Calculated properties

Q: What does PBEsol on r²SCAN+rVV10 geometries give for a free-standing (001) film of 6 cation layers cut from monoclinic (P21/c) HfO2 (2×1 cell, bare, doped with 1 Al for Hf and 1 F for O per 53 Å² cell, dopants in the second cation layer) (remark: not checked against measurements)?
A: The E_sol(Al) per Al, corundum and HF absorbed, monoclinic HfO2 and H2O expelled is 0.002 eV per Al and the doping-induced shift of the dopant-side vacuum level relative to the far-side vacuum level is 0.01 eV.